Simulation summary

When BaSrBiNbO6 (space group I-4) is calculated with TPSS (remark: doubtful: it includes the strain energy of another functional's geometry), the excess enthalpy over a mechanical mixture of I4/m Ba2BiNbO6 and I4/m Sr2BiNbO6 is 0.754 meV per atom.